Crystal & Method & Result \\
\hline
S-doped a-Ti0.50(Si,Ge)0.50/Si0.5Ge0.5 interface (sample 10, dopant on Si site 1 in layer 1, coordination 2 Ti + 2 Ge + 1 Si) & r2SCAN (VASP, relaxed, force limit: 0.01) & segregation energy from the bulk -2.74 eV; shift of the electron barrier -0.0161 eV; volume added by the dopant -2.81 Å³ \\
B_Si point defect with 4 Ti, 2 Ge and 2 Si neighbours in amorphous Ti0.33(Si,Ge)0.67 at its contact with the Si0.5Ge0.5 substrate (site 7 of sample 4) & r2SCAN (VASP, relaxed) & segregation energy from the bulk -0.434 eV; shift of the electron barrier 0.0103 eV; volume added by the dopant -5.34 Å³ \\
S_Si impurity at film site 2 in wide sample 8 of the Si/a-Ti0.50Si0.50 interface (local coordination 5 Ti + 1 Si) & r2SCAN (VASP, relaxed, force limit: 0.01) & segregation energy from the bulk -3.21 eV; shift of the electron barrier 0.0097 eV; volume added by the dopant 1.88 Å³ \\
oxygen on the (111) face of silver subjected to +1% strain & r2SCAN (VASP) & O adsorption energy at 1/4 ML -0.477 eV; change in work function at 1/4 ML 1.2 eV \\
Σ17(530) molybdenum grain boundary with boron atoms occupying interstices 1 and 3 & PET-MAD (a learned potential) & segregation energy per defect -2.48 eV; boundary energy -0.958 J/m²; excess volume 0.425 Å \\
Rh Σ5(210) GB with two Si interstitials (sites 1 and 2) & r2SCAN (our DFT code, on a learned potential's structure, coarse mesh) & segregation energy per defect -0.647 eV; boundary energy 0.178 J/m² \\
Pb hopping along Ge(for Si¹⁺)-Si¹⁺-O at a Si(110)/SiO2 interface, model D (entry 51: Si-Si 2.46 Å, Si-O-Si 149°) at +3.0% strain & r2SCAN (CP2K, on a learned potential's structure) & energy change in the hop 0.06 eV; migration barrier 0.448 eV \\
the insertion of Al(SH) into H3Si-OH & CCSD(T) at the basis limit & binding energy of the complex 33.62 kJ/mol; insertion barrier 26.21 kJ/mol; reaction energy -142.79 kJ/mol \\
(11-23) ruthenium grain boundary (form 2) containing an interstitial sulfur impurity at position 1 & r²SCAN & segregation energy per defect -2.96 eV; excess volume 0.594 Å; specific resistance 0.7575 fΩ m² \\
lead diffusion hop along Si⁰–Si¹⁺–O in SiO2/Si(110) interface model C (entry 45, d(Si–Si) = 2.39 Å, ∠Si–O–Si = 141°) at ε = +3.2% & HSE06 & formation energy relative to the atom in crystalline Si 2.61 eV; energy change in the hop -1.47 eV \\
oxygen on Re(0001) at -2% strain & BEEF-vdW (Quantum ESPRESSO) & O adsorption energy at 1/4 ML -3.41 eV; O adsorption energy from 1/4 to 1/2 ML -3.33 eV; change in work function at 1/4 ML 0.25 eV; upright O vibration at 1/4 ML 533 cm⁻¹ \\
Ga for Ge in the film (site 7, with 7 Ti and 1 Ge as neighbours) at a contact of amorphous Ti0.50Ge0.50 on Ge, sample 1 & a tunnelling model on r2SCAN (VASP, relaxed) & log10 of the contact resistivity in Ω cm² -9.10 \\
Σ19(116) grain boundary in Cu with C in hole 1 and O in hole 2 and C for its roomy atom & PET-MAD (a learned potential) & segregation energy per defect -1.06 eV; boundary energy -0.505 J/m²; excess volume 0.743 Å \\
a Σ3(112) grain boundary in W with Cl in hole 1 and S for its roomy atom, in a 2-fold cell & PET-MAD (a learned potential) & segregation energy per defect -1.53 eV; excess volume 1.28 Å \\
P_Si in the film at the a-Ti0.50(Si,Ge)0.50/Si0.5Ge0.5 interface (sample 11, site 1, coordination: 2 Ge, 2 Si) & PET-MAD (a learned potential, unrelaxed) & segregation energy from the bulk -0.633 eV \\
In for Si in plane 1 (site 1, with 2 Ti and 3 Si as neighbours) at a contact of amorphous Ti0.50Si0.50 on Si, sample 15 & r2SCAN (VASP, relaxed, spin orbit: False) & segregation energy from the bulk -1.15 eV; shift of the electron barrier -0.0904 eV; volume added by the dopant 4.06 Å³ \\